compound & space group & case & functional & remark & result \\
\hline
non-crystalline InGaZnO$_4$ formed by cooling at 270 kelvin per picosecond & - & In atom (bonded to 6 O; 3.90 Å from the defect) at interstitial H (charge +1; as a hydroxyl; nearest metals Ga at 2.3 Å, Ga at 2.5 Å, In at 3.2 Å, Ga at 3.4 Å and In at 3.5 Å) & LAK on r2SCAN geometries & such values missed their lab check, which had only other elements; a learned potential made the glass; includes a lasting rearrangement of the glass & C_Q(¹¹⁵In) 133 MHz \\
hydroxylated monoclinic ZrO2(-111), with 4.5 bridging OH per nm² & - & surface O atom (bonded to Zr, and to Zr of the adsorbate; accepting an H bond from O; 0.4 Å above the adsorbate-free surface's top heavy atom) beside the adsorbed product of the step O-H* + Zr(NMe2)4 → O-Zr(NMe2)3* + HNMe2, coverage 0.75 per nm² & r2SCAN+rVV10 & the product may have lower forms & length of the O–Zr bond 2.08 angstrom; bond length between surface O and adsorbate Zr 1.91 angstrom; d(H···A) of the H-bond accepted from O 2.07 angstrom \\
AlF2 adsorbed on Al-terminated RuAl(100) & - & - & RPBE//rev-vdW-DF2 & the same calculation in rev-vdW-DF2 missed its lab check & energy of formation from Al(s), HF(g) and H$_2$(g) -3.14 eV \\
amorphous Si3N4 with 4.3 NH2 and 4.3 NH per nm² & - & tetrakis(dimethylamido)titanium adsorbed on a full inhibitor layer of acetylacetone (enol) (bound by Hacac + NH2* → C5H7O2* + NH3; 3.4 per nm²), 1.16 nm² cell & r2SCAN+rVV10 & not checked against measurements; one patch of a glass that a learned potential made; the slab has a lower form & molecular adsorption energy (negative if bound) -0.73 eV \\
a-HfO$_2$ (6.7 OH/nm²) & - & tetrakis(dimethylamido)hafnium adsorbed on a full inhibitor layer of trichloro(propyl)silane (bound by Si(nPr)Cl3 + H* → SiC3H7Cl2* + HCl; 2.5 per nm²), less one molecule per cell,, 1.19 nm² cell, gas at 10 Pa & transition-state theory on ωB97M-V//r2SCAN+rVV10 & not checked against measurements; one patch of a glass that a learned potential made; with estimated vibrations & lg θ$_{eq}$ for molecular adsorption at 250 °C, with no reactions considered -5.3 \\
amorphous gallium zinc oxide with an atomic Ga:Zn ratio of 2:1 & - & O atom (bonded to 1 Ga and 3 Zn; 2.83 Å from the defect) at an O vacancy holding one H (charge -1; as H on metal; the missing O was bonded to 2 Ga and 1 Zn; nearest metals Ga at 1.4 Å, Zn at 1.5 Å, Ga at 2.1 Å, Zn at 3.1 Å and Ga at 3.3 Å) & DFT-r2SCAN & not checked against measurements; a learned potential made the glass; metals trap two of the electrons, and in HSE06 such forms are almost never as stable as charge +1; without the cell's charged background, about 0.2 eV higher per unit of positive charge; with the core hole its sign may differ & O 1s binding energy shift without final-state effects, relative to the O average in the defect-free film -0.39 eV; defect-induced initial-state shift in the O 1s binding energy of the same atom -0.18 eV \\
α-PbO$_2$-type (TiO$_2$)_8 cell with Ba occupying 1 and Ta occupying 2 of the Ti positions & - & lowest arrangement found, stress-free & DFT (LDA) & the same calculation in r2SCAN+rVV10 missed its lab check; the rutile cell is probably only metastable; the rutile cell is partly reconstructed; the α-PbO2-type cell is partly reconstructed; these methods wrongly put other TiO2 phases below rutile; the α-PbO2-type cell's phonons weren't tested & relative energy (rutile = 0) -130.9 meV per formula unit \\
the aqueous cleavage of the Si-N bond of Si(NH2)3-NHSiH3 (a cluster model of silicon nitride) by two HF & - & 3 further explicit waters, etchant at 1 mol/L, its parts already together, associative path & ωB97M-V/SMD//B3LYP-D4 & this method missed its lab check & electronic energy ΔE of the product complex referenced to the free reactants -186.3 kJ/mol \\
zinc-blende SiGe & F-43m & B on Ge's site next to interstitial H, an ordered alloy, charge -1, spin 1/2, about C3v symmetry, nucleus: Si with 4 Ge at 2.40 to 2.41 Å, 6.79 Å from the atom with the most spin, mean of 3 alike & r2SCAN on HSE06 geometries & this charge is never the stable one; probably depends on the cell's size & N↑ − N↓ in the atom's Voronoi cell 0.002 electrons \\
bixbyite In2O3 & Ia-3 & C on O's site, charge +4, C relaxed off the site, like an interstitial beside a vacancy, no free-carrier scattering, 1e20 defects/cm³ & HSE06 (partly with r2SCAN force constants) + T-matrix and Boltzmann transport & the same calculation in r2SCAN missed its lab check on dopants that give free carriers; the defect's scattering is probably a little low; the change in the bonds probably reaches beyond the atoms calculated; rough, as an atom is too loosely held to be harmonic & phonon thermal conductivity at 300 K with defect-induced force-constant changes but no mass difference 8.60 W/(m·K) \\
porous OSG (SiCOH) network of composition Si$_{27}$C$_{18}$O$_{45}$H$_{54}$ with three Si atoms for every two methyl groups & - & one HF molecule, at one cell's lowest site, centred 2.62 Å from the nearest atom of the undisturbed glass, closest contact H to O 1.66 Å, at rest & r2SCAN+rVV10 & the glass is a bond-switching model & harmonic vibrational frequency of the guest's highest mode with the glass atoms frozen 3460 cm^-1; harmonic vibrational frequency of the guest's 2nd highest mode with the glass atoms frozen 800 cm^-1; 3rd highest harmonic frequency from the guest-only partial Hessian 700 cm^-1; 4th highest harmonic frequency from the guest-only partial Hessian 180 cm^-1; 5th highest harmonic frequency from the guest-only partial Hessian 70 cm^-1; 6th highest harmonic frequency from the guest-only partial Hessian 40 cm^-1 \\
gas-phase ion-pair formation e⁻ + AlMe2Ph → AlMePh⁺ + CH3⁻ + e⁻ & - & - & B2GP-PLYP-D3(BJ)//ωB97X-D3(BJ) & not checked against measurements & thermodynamic threshold (T = 0 K) 9.56 eV \\